- Sn segregated to the coincidence interface between Ru(0001) and Si-terminated 3C-SiC(111), areal solute density 1/0.76 nm⁻², commensurate 4:3 surface cells, θ = 30°, ε(SiC) = 1.4%, 1.4%: DFT (PBEsol) (remark: the same calculation in r2SCAN missed its lab check; an idealized interface, with no sites tried inside the SiC) free-surface minus interface segregation energy per solute atom (Rice-Wang, negative = embrittling), with the solute on the Ru fracture surface -1.77 eV
- otherwise uncovered (101̄0) surface of InN, reaction AlCl3(g) + NH2* → NH(AlCl2)* + HCl(g) (exchange with a surface group; the two bonds swap partners) at a surface In atom, with an H-terminated N neighbour, 1.61 nm² supercell: rev-vdW-DF2//r2SCAN+rVV10 (remark: not checked against measurements; other bonds change too; the surface rearranged as it relaxed) reaction energy from separated reactants to separated products -1.30 eV, reaction energy ΔE, separated reactants → adsorbed products (before desorption) -2.10 eV, product desorption energy 0.80 eV